Calculated properties

monoclinic ZrO2 [P21/c], F on O's site, charge 0, spin 1/2, on the O site with 3 Zr at a mean 2.09 Å, about C1 symmetry, nucleus: Zr with 7 O at 2.08 to 2.27 Å, 3.25 Å from the atom with the most spin by HSE06 (remark: hardly checked against measurements for such a metal; the orbital term is left out, and may be large; the isotropic part lacks core polarization) => axial hyperfine parameter b of ⁹¹Zr (defined by A∥ = a + 2b) -6.12 MHz